First-principles data

Mo in Im-3m, -0.75% biaxial strain in the (001) plane / GGA-PBE / calculated bandgap energy: 0.00 eV; vs experiment: unstrained Mo (Im-3m): band gap 0 eV (a metal, no gap)
Cd₂MnRh in Fm3̄m, 6 GPa / GGA-PBE / calculated bandgap energy: 0.00 eV
AsIn₃P₂ in Imm2 / GW (G0W0@PBE) / calculated bandgap energy: 0.97 eV
TiRhCoAl in P4mm / GGA-PBE / calculated bandgap energy: 0.00 eV
BMg₆NZn₂ in P4/mmm / PBE+D3 / calculated bandgap energy: 0.00 eV
Ge₂SeSn₄Te₅ in P3m1, +1.5% (0001) biaxial strain / GGA-PBE / calculated bandgap energy: 0.41 eV
Fe₄SrZr in F4̄3m, ferromagnetic order / GGA-PBE / calculated bandgap energy: 0.00 eV
WTaCSi in R3m / LDA / calculated bandgap energy: 0.00 eV
O₆Sr₂TiZr in P4/mmm / GGA-PBE / calculated bandgap energy: 1.89 eV
InN₂Sc in R3̄m / HSE06+D3(BJ) / calculated bandgap energy: 3.04 eV
O₄SiZr in R3̄m / mBJ / calculated bandgap energy: 2.75 eV; vs experiment: O4SiZr (amorphous): band gap 6.0 eV
Cd₂MgS₂Se in P3m1 / HSE06 / calculated bandgap energy: 2.43 eV